DFT results

| Crystal | Space group | System | Method | Calculated minimum direct energy gap [eV] | lab value |
|---|---|---|---|---|---|
| CdSnI$_4$ | - | nanosheet | hybrid DFT (HSE06) | 2.933 | - |
| wurtzite InN | P63mc | - | hybrid DFT (HSE06) | 0.728 | band gap = 0.69 eV |